{"compound": "hexagonal ordered W₀.₅Mo₀.₅Te₂", "space_group": "P6̄m2", "system": "I_Te (next to 3 Mo), 1/16 substitution", "method": "rev-vdW-DF2", "substitutional energy [eV]": 0.63}
{"compound": "In2GaN3", "space_group": "P-4m2", "system": "neutral N vacancy (site 1 of 3), 48-atom cell", "method": "N12", "calculated largest energy gap near the Fermi level [eV]": 0.742, "calculated energy of the lowest unoccupied state relative to the highest occupied state [eV]": 0.000}
{"compound": "wolframite InTaO₄", "system": "Lu_Ta, 1/4 substitution", "method": "SCAN+rVV10", "net spin magnetization integrated over the cell [Bohr magnetons]": 2, "maximum spin magnetic moment on a single atom [Bohr magnetons]": 0.593}
{"compound": "tetragonal La₂Zr₂O₅Te₂(101) surface", "space_group": "I4/mmm", "system": "4.1 Å thick layer", "method": "HISS", "calculated smallest direct gap [eV]": 1.629}
{"compound": "rhombohedral AgZn₂Ga(112̄0) surface", "space_group": "R3m", "system": "5.8 Å thick layer", "method": "HSE06", "remark": "doubtful", "vacuum work function [eV]": 4.21}
{"compound": "monoclinic ordered CuBS₁.₅Se₀.₅", "space_group": "C2", "system": "Te_S (site 2 of 2), 1/12 substitution", "method": "revPBE0", "calculated largest energy gap near the Fermi level [eV]": 3.177, "calculated energy of the lowest unoccupied state relative to the highest occupied state [eV]": 3.177}
{"compound": "brannerite-type ThTi₂O₆", "method": "PBEsol", "orientationally averaged electronic relative permittivity εr,∞": 5.538, "directionally averaged long-wavelength refractive index": 2.353}
{"compound": "hexagonal URhAl", "space_group": "P6̄2m", "observed": "ordered moment 0.94 μB (ZrNiAl type, for U, polarized neutron diffraction)", "method": "HSE06", "DOS within ~0.4 eV of EF [states/eV per atom]": 0.502, "degree of spin polarisation around EF [%]": 6.51, "maximum spin magnetic moment on a single atom [Bohr magnetons]": 1.983}
{"compound": "monoclinic ordered Hf₀.₅Zr₀.₅SSe", "space_group": "C2/m", "system": "sheet, 1-layer slab", "method": "rVV10", "harmonic average of the effective mass of holes over crystal directions [m0]": 0.221}
{"compound": "monoclinic YGaAl₂N₄", "space_group": "Pm", "system": "Ge_Ga, 1/4 substitution", "method": "r2SCAN", "lattice parameter along the a axis [Å]": 5.248, "unit-cell parameter b [Å]": 3.297, "unit cell dimension c [Å]": 5.769, "average bond length at the dopant site (4 nearest neighbors) [Å]": 1.877, "change in cell volume per atom [%]": 0.423}
{"compound": "tetragonal CsAgCdTe₂", "space_group": "I4̄m2", "system": "Bi_Te, 10% Bi substitution", "method": "r2SCAN", "net spin magnetization integrated over the cell [Bohr magnetons]": 0.998, "maximum spin magnetic moment on a single atom [Bohr magnetons]": 0.254}
{"compound": "t-ZrO₂", "system": "Rh_Zr, 1/16 substitution", "method": "r²SCAN+rVV10", "net spin magnetization integrated over the cell [Bohr magnetons]": 1, "maximum spin magnetic moment on a single atom [Bohr magnetons]": 0.612}
{"compound": "orthorhombic Ca₂VO₄(010) surface", "space_group": "Pbam", "system": "9.2 Å thick layer", "method": "HSEsol", "maximum spin magnetic moment on a single atom [Bohr magnetons]": 0.848}
{"compound": "monoclinic ZnTaVO₆", "space_group": "Cm", "method": "HSE06", "calculated VBM–CBM gap [eV]": 3.65}
{"compound": "trigonal TiSn₂S₂Se₄", "space_group": "P3̄m1", "system": "Cl_Se (next to 3 Ti), 1/16 substitution", "method": "r²SCAN+rVV10", "maximum spin magnetic moment on a single atom [Bohr magnetons]": 0.309}
{"compound": "hexagonal Ba₃SnN(112̄0) surface", "space_group": "P6₃/mmc", "system": "15.1 Å thick layer", "method": "PET-OMAD-S (machine-learned potential)", "surface energy σ [J/m²]": 0.33}